{"formula": "gaseous MoCl2(CO)2", "case": "name: dicarbonyldichloromolybdenum", "xc": "r2SCAN-D4//ωB97X-D3(BJ)", "remark": "not checked against measurements", "vertical ionization energy [eV]": 8.69, "adiabatic ionization energy [eV]": 8.47, "vertical electron affinity [eV]": 2.37, "adiabatic electron affinity [eV]": 2.83, "anion vertical detachment energy [eV]": 3.13}
{"formula": "wurtzite Ga0.75Sc0.25N containing 8.33 at.% aluminum relative to total cations", "case": "stress-free, one quasi-random Ga32Sc12Al4N48 cell, uniform polarization reversal through the layered hexagonal structure", "xc": "HSE06 on r2SCAN+rVV10 geometries", "calculated band gap (at the transition state) [eV]": 2.9}